DFT-r2SCAN run on Y4RuNi3 [P4/mmm] finished: electrical resistivity at 300 K = 10.8 μΩ cm
DFT-PBEsol run on AlHfPd2 [P4/mmm] (remark: doubtful) finished: electrical resistivity at 300 K = 17.4 μΩ cm
DFT-PBEsol run on PtZn3 [Pmm2] finished: electrical resistivity at 300 K = 9.0 μΩ cm
DFT-PBEsol run on Y2PtAg [P4/mmm] finished: electrical resistivity at 300 K = 22.7 μΩ cm